Simulation summary

Calculations on Ca at the Nb position (site 2 of 2) in hexagonal niobium selenide (NbSe2) in No. 194 (1 in 12) with r2SCAN (remark: doubtful: it includes the strain energy of another functional's geometry) yield a substitution energy of 0.47 eV.
Calculations on Al at the Ga position (site 2 of 3) in orthorhombic intermetallic Y2Pt3PdGa4 in No. 21 (1 in 12) with PBEsol yield a substitution energy of -0.37 eV.
With r2SCAN, we obtain for Sn substituting for In (11-fold site) in Pt2In3 in P-3m1 (1 in 18) a substitution energy of 0.43 eV.
Calculations on Ta at the Np position in NaCl-type NpP (1 in 16) with MACE-MPA-0 (machine-learned potential) yield a substitution energy of 0.48 eV.
With r2SCAN, we obtain for vanadium at the Ru position in cubic strontium titanium ruthenium oxide (Sr2TiRuO6) in No. 225 (1 in 4) a substitution energy of -4.87 eV.
With HSE06, we obtain for Ga at the Sn position in orthorhombic SiSn in No. 53 (1 in 16) a substitution energy of -0.37 eV.
With HSE06, we obtain for Ag substituting for Rh (11-fold site) in ScRh6P4 in P-6 (1 in 18) a substitution energy of 2.29 eV.
Calculations on Al at the Zn position in monoclinic gadolinium zinc oxide (Gd2ZnO4) in No. 12 (1 in 4) with HSE06 (remark: doubtful: the cell isn't fully relaxed) yield a substitution energy of -2.41 eV.
With r2SCAN, we obtain for Ti at the Al position (next to 1 N) in rhombohedral Al6C3N2 in No. 166 (1 in 24) a substitution energy of 0.15 eV.
Calculations on a substitutional Pt dopant in rhombohedral Sb (1 in 32) with PET-OMat-S (machine-learned potential) yield a substitution energy of 0.01 eV.
Calculations on Re substituting for Sn in SnSb2Te4 in R-3m (1 in 4) with HSE06 (remark: doubtful: it includes the strain energy of another functional's geometry) yield a substitution energy of 2.67 eV.
Calculations on Zn at the Ag position in triclinic AgC2N2H4S in No. 2 (1 in 6) with PET-OMat-S+D3(BJ) (machine-learned potential) yield a substitution energy of -0.78 eV.
Calculations on Pt at the Cu position in stannite Cu2CdGeTe4 (1 in 8) with MACE-MPA-0 (machine-learned potential) yield a substitution energy of 0.27 eV.
With MACE-MPA-0 (machine-learned potential), we obtain for Au at the Ti position in D022 TiAl3 (1 in 9) a substitution energy of 1.62 eV.
Calculations on Te substituting for Cl in a sheet of HfS2Cl2 (1 in 12) with LDA (remark: doubtful: it includes the strain energy of another functional's geometry) yield a substitution energy of 3.41 eV.
With HSE06, we obtain for Hg at the In position in cubic intermetallic NbMn4In in No. 216 (1 in 4) (remark: doubtful: it includes the strain energy of another functional's geometry) a substitution energy of 0.11 eV.
Calculations on Se at the As position (next to 4 In) in triclinic In4Ga3As3Sb4 in No. 1 (1 in 6) with TM (remark: doubtful: it includes the strain energy of another functional's geometry) yield a substitution energy of -0.10 eV.
Calculations on Cl at the Ge position in pyrite-type GeN2 in No. 205 (1 in 8) with PBEsol yield a substitution energy of 7.22 eV.
With PBEsol, we obtain for Ta at the Mo position in trigonal hafnium molybdenum silicide (HfMoSi) in No. 157 (1 in 9) a substitution energy of 0.17 eV.
Calculations on Bi substituting for S (site 2 of 3) in PdNb2S6 in C2/m (1 in 18) with r²SCAN+D3(BJ) yield a substitution energy of 2.10 eV.
With SevenNet-l3i5 (machine-learned potential), we obtain for Mo substituting for Ga in wurtzite GaAs in P63mc (1 in 18) a substitution energy of 2.11 eV.
With rVV10, we obtain for Bi substituting for Mg in MgV2O4 in I41/amd (1 in 4) (remark: not the ground state; doubtful: it includes the strain energy of another functional's geometry) a substitution energy of 5.46 eV.
With r2SCAN, we obtain for Cd at the Zn position in rhombohedral zinc manganese oxide (ZnMn3O7) in No. 148 (1 in 4) (remark: not the ground state) a substitution energy of 0.95 eV.
Calculations on Ni substituting for Cu in Sc3Cu in Pnma (1 in 8) with r²SCAN+rVV10 yield a substitution energy of -0.38 eV.
With PBEsol, we obtain for Se at the Sb position (site 1 of 3) in tetragonal gallium aluminum antimonide (Ga4AlSb5) in No. 119 (1 in 15) a substitution energy of -0.11 eV.
Calculations on Ge at the As position (site 2 of 2) in monoclinic In4P2AsSb in No. 8 (1 in 6) with r²SCAN+SOC (remark: doubtful: it includes the strain energy of another functional's geometry) yield a substitution energy of 1.16 eV.
With HSE06, we obtain for Co at the Al position in orthorhombic K2H2AlOF5 in No. 63 (1 in 4) a substitution energy of 5.71 eV.
Calculations on Pb substituting for Al in LaYAl2 in Fm-3m (1 in 16) with PBEsol (remark: doubtful) yield a substitution energy of -0.08 eV.
Calculations on Pb at the Na position in monoclinic NaVO2F2 in No. 4 (1 in 4) with r²SCAN+rVV10 yield a substitution energy of 1.61 eV.
Calculations on I at the Se position in monoclinic BaAg2SnS2Se2 in No. 5 (1 in 8) with r2SCAN yield a substitution energy of 1.06 eV.
Calculations on Ti at the Zr position in tetragonal intermetallic HfZrIr4Zn2 in No. 123 (1 in 4) with HSE06 yield a substitution energy of -0.15 eV.
With HSE06, we obtain for Ga at the Nb position (7-fold site) in tetragonal niobium selenide (Nb5Se4) in No. 87 (1 in 15) a substitution energy of 2.06 eV.